We ran r²SCAN on the (010) surface of ZrTiNbN3 (Imm2) (6.6 Å film) and found that its electronic density of states near the Fermi level (within about 0.2 eV) is 0.359 states/eV per atom. When the (100) face of K₂Au₃ (Immm, No. 71) (9.7-Å-thick slab) is calculated with r²SCAN, the electronic density of states near the Fermi level (within about 0.2 eV) is 0.159 states/eV per atom. When the (001) face of Ru₂Rh (Cmcm, No. 63) (4.3-Å-thick slab) is calculated with GGA-PBEsol, the electronic density of states near the Fermi level (within about 0.2 eV) is 1.461 states/eV per atom. We ran PBE+D3(BJ) on the (100) surface of LaCu2Sn2 (P4/nmm) (8.9 Å film) and found that its electronic density of states near the Fermi level (within about 0.2 eV) is 0.538 states/eV per atom.